Computed values

orthorhombic Fe₂Ge in Pbcm; DFT (r2SCAN); density 8.05 g/cm³; energy above competing phases 110 meV/atom; cohesive energy 4.36 eV/atom; states at Fermi level 0.64 per eV per atom
monoclinic W₅Cu₆S₁₀Br₆ in Cm; r2SCAN+rVV10; density 6.23 g/cm³; energy above competing phases 38 meV/atom; cohesive energy 4.57 eV/atom
monoclinic ZnPO₃I in P2₁; r2SCAN+rVV10; density 3.87 g/cm³; energy above competing phases 40 meV/atom; cohesive energy 4.36 eV/atom
Tb2Cd3Si3O12 in Ia-3d; DFT (PBEsol); density 6.34 g/cm³
cubic Pd₃RhMg₄ in Im3̄m; DFT (r2SCAN); density 7.04 g/cm³; energy above competing phases -5 meV/atom; cohesive energy 3.76 eV/atom; states at Fermi level 0.26 per eV per atom
triclinic Na₆Nb₃SbO₂₈P₆ in P1; DFT (r2SCAN); density 3.47 g/cm³; energy above competing phases 24 meV/atom; cohesive energy 5.37 eV/atom
cubic Be₂Tc in Fd3̄m; DFT (PBE); density 6.58 g/cm³; energy above competing phases 8 meV/atom; cohesive energy 5.17 eV/atom; states at Fermi level 0.44 per eV per atom
orthorhombic BeICl in I2₁2₁2₁; rev-vdW-DF2; density 3.53 g/cm³
trigonal AgYS₂ in P3̄m1; r2SCAN+rVV10; density 5.10 g/cm³; energy above competing phases 40 meV/atom; cohesive energy 4.95 eV/atom
monoclinic BT2 in C2/m; DFT (r2SCAN); density 5.11 g/cm³; energy above competing phases 8 meV/atom; cohesive energy 6.59 eV/atom [experimental value: BaTi2O5 (monoclinic, C2): density 5.2 g/cm³ (single crystal)]
hexagonal Ru₂MoB₅ in P6̄m2; DFT (r2SCAN); density 7.78 g/cm³; energy above competing phases 62 meV/atom; cohesive energy 6.48 eV/atom; states at Fermi level 0.30 per eV per atom
LiZrSb in P63/mmc; DFT (r2SCAN); density 6.20 g/cm³; cohesive energy 3.86 eV/atom; states at Fermi level 0.427 per eV per atom